Simulation summary

Formula, Functional, Remark, Valence band offset of Ga2AsP with respect to GaP [eV], Conduction band offset of Ga2AsP with respect to GaP [eV]
"tetragonal Ga2AsP(001) [zincblende (100)]/cubic GaP(100), fit 2", r2SCAN+rVV10 with HSE06 band edges, not checked against measurements, 0.33, -0.12